| Crystal | Symmetry | System | Functional | Remark | Result | experiment |
|---|---|---|---|---|---|---|
| triclinic AgVMoTeO₈ (101̄) | P1̄ | - | the study of adsorption in HSE06 (starting from r2SCAN's structures) | - | H₂O adsorption energy (HSE06) -0.58 eV; NH₃ adsorption energy (HSE06) -0.93 eV; adsorption energy of H₂O relative to that of NH₃ at the HSE06 level 0.35 eV | - |
| WB2 | P-6m2 | - | DFT (r2SCAN) | - | crystal density 12.26 g cm⁻³; energy relative to competing phases 22 meV atom⁻¹; cohesive energy of the solid 7.12 eV/atom; DOS at EF 0.21 per eV per atom | WB2 (hexagonal): density = 12.75 g/cm³ |
| monoclinic Y₂Ge₃Te₆ | C2/m | - | r2SCAN+rVV10 | - | crystal density 5.72 g cm⁻³; energy relative to competing phases 81 meV atom⁻¹; cohesive energy of the solid 3.99 eV/atom | - |
| α-Cr₂O₃ (011̄2) | - | - | DFT (r2SCAN) | on (01−12), nearest to Cr and O | dissociative adsorption barrier of gas-phase H₂ (r2SCAN) 0.25 eV; r2SCAN activation energy for dissociation of adsorbed H₂ 0.53 eV; H₂ dissociation TS energy (r2SCAN) 0.25 eV; adsorption energy ΔE_ads of H₂ dissociated into neighboring fragments, calculated with r2SCAN -0.20 eV | - |
| Ti9Zn6Sn2N6 | P-1 | - | DFT (r2SCAN) | - | bulk modulus 88 GPa | - |
| cubic Mg-Au-Al compound MgAuAl | F4̄3m | - | DFT (r2SCAN) | - | E_form -0.46 eV/atom | - |
| tetragonal NaAlGe₂P₄ | I4̄ | - | DFT (r2SCAN) | - | calculated electronic band gap 1.10 eV | - |
| triclinic TlBa₆Bi₅Cl₃₀ (thallium barium bismuth chloride) | P1̄ | - | HSEsol | - | E_form -1.72 eV/atom | - |
| monoclinic TiMoAl₂Si₂ (titanium molybdenum aluminum silicide) | C2 | - | DFT (r2SCAN) | - | net magnetization 0.00 μB per atom | - |
| Ag4HgGe2S7 | Cc | interstitial H | the study of a defect in DD-RSH-CAM (with r2SCAN's lattice and size correction) | - | defect acceptor level above the VBM (DD-RSH-CAM) 1.82 eV; distance of the deepest charge transition level from the closer band edge, calculated with DD-RSH-CAM 0.30 eV; Hi donor transition level below the CBM, calculated with DD-RSH-CAM 0.30 eV; ΔE_form(H_i, q = +1, EF = E_VBM) from DD-RSH-CAM with a H₂(g) reservoir -0.23 eV | - |
| rhombohedral Zn₁₅Hf₁₆OsO₄₈ (zinc hafnium osmium oxide) | R3 | - | DFT (r2SCAN) | - | E_form -2.82 eV/atom | - |
| triclinic Cs₂Ba₄CuZn₄Ge₄Si₂₅ | P1 | - | DFT (r2SCAN) | - | E_form -0.20 eV/atom | - |
| monoclinic Cs₄AsCl₃ | P2₁ | - | hybrid DFT (HSE06) | - | calculated electronic band gap 1.31 eV | - |
| monoclinic Ta₂V₂Sn₂C₃ (tantalum vanadium tin carbide) | C2/m | - | DFT (r2SCAN) | - | E_form -0.44 eV/atom | - |
| GeSbSe2Br | R-3m | - | r2SCAN+rVV10 | - | mean atomic volume 26.7 Å3/atom | - |
| Cd3BeO4 | Pnma | - | DFT (r2SCAN) | - | mean atomic volume 13.3 Å3/atom | - |
| Cs2NiPt3Ge4 | P1 | - | DFT (r2SCAN) | - | shear modulus 17 GPa; elastic modulus 44 GPa | - |
| monoclinic PaTa₈V₇O₄₀ (protactinium tantalum vanadium oxide) | Cm | - | r2SCANh | - | mean atomic volume 16.2 Å3/atom | - |
| Ba3PtZrSe3S3 | Cc | K on Ba's site | the study of a defect (r2SCAN, against HSE06's band edges, with one trapped carrier's self-interaction removed) | - | defect formation energy (DFE) with EF at the center of the band gap, under defect-favoring growth conditions 0.02 eV | - |
| cubic Mn₁₅RuN₁₆ (manganese ruthenium nitride) | Im3̄m | - | DFT (r2SCAN) | - | mean atomic volume 9.2 Å3/atom | - |
| tetragonal Ac₈Pd₉Se₁₂ (actinium palladium selenide) | I4̄2d | - | DFT (r2SCAN) | - | bulk modulus 72 GPa | - |
| monoclinic Si₃₉C₄₁ | Pm | - | DFT (r2SCAN) | - | net magnetization 0.00 μB per atom | - |
| triclinic Nd₂Ge₃O₉ | P1̄ | - | DFT (r2SCAN) | - | smallest principal value of the conduction-band effective mass tensor 0.40 mₑ; largest principal value of the conduction-band effective mass tensor 0.55 mₑ; splitting between the lowest and next conduction bands at the conduction band minimum 1.74 eV; closest approach in energy of the next band to the lowest conduction band in the vicinity of the CBM 1.47 eV; energy separation between the CBM and the opposite-spin conduction band edge 0.00 eV; hole effective mass in the lightest direction 1.53 mₑ | - |
| orthorhombic Tc₃C₂ (technetium carbide) | Cmcm | - | DFT (r2SCAN) | - | crystal density 9.74 g cm⁻³; energy relative to competing phases 270 meV atom⁻¹; cohesive energy of the solid 6.61 eV/atom; DOS at EF 0.45 per eV per atom | - |
| rhombohedral Ba-Sr-Pt compound BaSrPt | R3̄m | - | vdW-DF-cx | - | E_form -0.61 eV/atom | - |
| fcc Fe (331) | - | - | DFT (r2SCAN) | - | vacuum work function 4.09 eV | Fe (γ, Fm-3m): work function = 4.68 eV (flagged relatively uncertain, photoemission) |
| cubic As₄S₃ | P2₁3 | - | r2SCAN+rVV10 | - | net magnetization 0.00 μB per atom | - |
| orthorhombic Sr₂CoAlO₅ (strontium cobalt aluminum oxide) | Ima2 | (101) slab | DFT (r2SCAN) | may be polar | surface energy per unit area 1.20 J/m² | - |
| cubic Rb₂Sn₂O₃ (rubidium tin oxide) | I2₁3 | - | r2SCAN+rVV10 | - | bulk modulus 28 GPa | - |
| rhombohedral BaLaHOF₂ | R3̄m | - | r2SCAN+rVV10 | - | bulk modulus 76 GPa | - |
| tetragonal LiCuCdGeS₄ | I4̄ | - | HSE06+D3 | - | calculated smallest direct gap 2.65 eV; calculated SOC-corrected band gap 2.64 eV; crystal density 4.05 g cm⁻³; energy relative to competing phases 18 meV atom⁻¹ | - |
| orthorhombic Tm-Pt-Ga compound Tm₃Pt₃Ga₈ (001) | Immm | - | DFT (r2SCAN) | - | vacuum work function 4.02 eV | - |